Ba₂Pt₃CuSn₄ (P4̄m2) / LDA / cell volume per atom 23 A^3/atom